* interstitial O near the interface of amorphous HfO2 on amorphous InGa3Zn2O8, 0.7 Å into the amorphous HfO2 from interface 1, bonded to 1 O at charge +2, bonded to 2 Hf + 2 Zn at charge -2: DFT-r2SCAN (remark: one site in one model; a metastable level in HSE06; the glass itself may hold the carrier; includes a wider rearrangement of the stack; the same calculation in HSE06 missed its lab check) -1/-2 CTL referenced to the VBM of amorphous InGa$_{3}$Zn$_{2}$O$_{8}$ 0.78 eV
* substitutional Zn on an Al site near the amorphous Al$_{2}$O$_{3}$/amorphous InGa$_{3}$Zn$_{2}$O$_{8}$ interface, within a-Al$_{2}$O$_{3}$, 2.0 Å beyond interface 2, first shell of 4 O: DFT-r2SCAN (remark: one site in one model; a metastable level in HSE06; involves a charge at which the stack's own anions bond to each other; not converged with the cell's size; the same calculation in HSE06 missed its lab check) +1/0 CTL referenced to the VBM of amorphous InGa$_{3}$Zn$_{2}$O$_{8}$ 0.46 eV